Computed values

- Rb$_{2}$PaW$_{3}$O$_{12}$ (space group No. 166): DFT-r2SCAN DOS at E$_{F}$ with SOC 0.34 per eV per atom
- Au$_{4}$Zn$_{2}$In (space group No. 63): DFT-r2SCAN DOS at E$_{F}$ with SOC 0.26 per eV per atom
- CuPtSnS$_{4}$ (space group No. 74): DFT-r2SCAN DOS at E$_{F}$ with SOC 0.37 per eV per atom
- LaYNiIr (space group Amm2): DFT-r2SCAN DOS at E$_{F}$ with SOC 0.61 per eV per atom, binding energy per atom relative to free atoms (SOC included) 5.29 eV per atom
- La$_{2}$ScTe$_{2}$S$_{2}$ (space group No. 139): r²SCAN+rVV10 DOS at E$_{F}$ with SOC 0.56 per eV per atom
- NbPd$_{9}$Bi$_{2}$ (space group No. 123): DFT-r2SCAN DOS at E$_{F}$ with SOC 0.50 per eV per atom
- Sr$_{3}$Ca$_{2}$LaTe$_{6}$ (space group No. 12): r²SCAN+rVV10 DOS at E$_{F}$ with SOC 0.23 per eV per atom
- Mg$_{4}$AuSn$_{3}$ (space group No. 123): DFT-r2SCAN DOS at E$_{F}$ with SOC 0.35 per eV per atom
- CoIrGa$_{2}$ (space group No. 225): DFT-r2SCAN DOS at E$_{F}$ with SOC 0.26 per eV per atom
- MgHfZn3 (space group Cmcm): DFT-r2SCAN DOS at E$_{F}$ with SOC 0.47 per eV per atom, binding energy per atom relative to free atoms (SOC included) 2.63 eV per atom
- PbSn$_{4}$S$_{8}$ (space group No. 166): r²SCAN+rVV10 DOS at E$_{F}$ with SOC 0.29 per eV per atom
- Sc$_{2}$Zn$_{3}$Sn$_{3}$ (space group No. 47): DFT-r2SCAN DOS at E$_{F}$ with SOC 0.40 per eV per atom
- CuMnPtO$_{6}$ (space group No. 163): DFT-r2SCAN DOS at E$_{F}$ with SOC 0.27 per eV per atom, binding energy per atom relative to free atoms (SOC included) 4.21 eV per atom
- ErV$_{6}$Sn$_{6}$ (space group No. 191): DFT-r2SCAN DOS at E$_{F}$ with SOC 0.30 per eV per atom
- GaCr4Te8 (space group F-43m): r²SCAN+rVV10 DOS at E$_{F}$ with SOC 0.31 per eV per atom
- Na2CeHfSe4 (space group P2/m): r²SCAN+rVV10 DOS at E$_{F}$ with SOC 0.43 per eV per atom
- V$_{2}$FePtN (space group No. 123): DFT-r2SCAN DOS at E$_{F}$ with SOC 0.76 per eV per atom, binding energy per atom relative to free atoms (SOC included) 5.44 eV per atom
- Mn2Pd8Bi (space group C2/m): DFT-r2SCAN DOS at E$_{F}$ with SOC 0.35 per eV per atom
- MoFe$_{2}$Pt$_{5}$ (space group No. 55): DFT-r2SCAN DOS at E$_{F}$ with SOC 0.62 per eV per atom
- Ba$_{3}$IrPt (space group No. 166): r²SCAN+rVV10 DOS at E$_{F}$ with SOC 0.52 per eV per atom
- Ca$_{3}$Pd$_{7}$Sb$_{4}$ (space group No. 12): DFT-r2SCAN DOS at E$_{F}$ with SOC 0.39 per eV per atom
- Sc$_{5}$Pd$_{2}$Au (space group No. 140): DFT-r2SCAN DOS at E$_{F}$ with SOC 0.82 per eV per atom
- Sc2TaFe2 (space group Cmmm): DFT-r2SCAN DOS at E$_{F}$ with SOC 0.61 per eV per atom, binding energy per atom relative to free atoms (SOC included) 4.92 eV per atom
- La$_{2}$PdSn$_{2}$ (space group No. 12): DFT-r2SCAN DOS at E$_{F}$ with SOC 0.54 per eV per atom